First-principles data

Calculations on the etch step (*N)(*O)2Si(NH2) + H2O(g) → (*N)(*O)2Si(OH) + NH3(g) (H2O replacing NH2) on amorphous Si₂N₂O surface with 1.7 NH₂/nm², 3.4 OH/nm² and 3.4 NH/nm² (1.18 nm² slab cell, reaction at the Si with starting bonds of 1.63 and 1.64 Å to O and 1.71 and 1.72 Å to N, of which the 1.71 Å one is cleaved) with r2SCAN+rVV10 (remark: its edge-sharing tetrahedra may be unusually reactive; one patch of a glass that a learned potential made; one site of one small amorphous model; the surface is metastable, as it has a lower form) yield a zero-point vibrational energy (ZPVE) correction to the reaction energy, with reactants and products at infinite separation of 0.04 eV.

With r2SCAN+rVV10, we obtain for the etch step *NH + HI(g) → I (held as an anion, near the surface but with no covalent bond to it) + *NH-H (HI splitting its H-I bond) on GaN(10-10), with one NH2 on each top Ga and one H on each top N (0.99 nm² cell) (remark: other bonds change too) a zero-point energy correction to the reaction energy relative to the separated reactants of 0.18 eV.

With r2SCAN+rVV10, we obtain for the etch step *ReF4 + *F → ReF5(g) (the Re is an adatom, and takes F from the terrace) on Re(0001) with 3.8 F per nm² on its terrace (1.05 nm² cell) (remark: the open-shell product is less sure) a ΔE_ZPE for the reaction to the separated products of -0.01 eV.

With r2SCAN+rVV10, we obtain for the etch step (*Si)2(*SiCl)SnCl + Cl2(g) → (*Si)2SnCl2 + *SiCl2 (Cl2 breaking the Sn-Si dimer bond; Sn in place of the reacting Si atom) on Si(100)-(2×1), with one Cl on each dimer atom (1.18 nm² cell) (remark: other bonds change too; the product isn't quite the equation's) a zero-point energy correction to the reaction energy relative to the separated reactants of 0.03 eV.

Calculations on the reaction Zr-O + H2S → Zr-SH + H-O of one molecule with one Zr-O bond in ZrO₂ in the amorphous state (breaking one 2.01 Å bond, chosen for its low saddle-point energy, between an attacked Zr with 6 O ligands and a leaving O linking 3 Zr at 99° and 151° to the bond) with r2SCAN+rVV10 (remark: a learned potential made the glass; other bonds change too; the attacked bond doesn't fully break) yield a ZPVE contribution to the reaction energy ΔE_r (w.r.t. the gas-phase reactant and guest-free glass) of 0.17 eV.

With r2SCAN+rVV10, we obtain for the reaction O-GaEt2* + OH → O-GaEt(OH)* + Et (ligand's substitution by a radical; following O-H* + GaEt3 → O-GaEt2* + C2H6; the grafted Ga is bonded to one O and one OH of the surface) on hydroxylated (101) surface of α-cristobalite SiO₂, 4.9 OH nm⁻², all single silanols (1.63 nm² surface cell) a ZPE contribution to the overall reaction energy, with reactants and products both at infinite separation of -0.02 eV.